Computed values

We ran PET-OMat-S+D3(BJ) (machine-learned potential) on a neutral Te vacancy (site 1 of 3) in Mo4S5Te3 in P3m1 (36-atom cell, from the pure elements) and found that its E_f is 2.10 eV.
We ran DFT (PBEsol) on a neutral sulfur vacancy (VS) in rhombohedral Na3AuS2 in R-3c (24-atom supercell, elemental reference states) and found that its E_f is 2.75 eV.
When neutral fluorine at an interstitial site (F_i) in monoclinic AgAlSb4O12 in P2/m (36-atom supercell, elemental reference states) is calculated with DFT (PBE), the E_f is -0.52 eV.
We ran DFT (PBEsol) on a neutral Si vacancy (next to 3 Ge and 1 Si) in Si4Ge3Sn in P3m1 (32-atom cell, from the pure elements) and found that its E_f is 2.43 eV.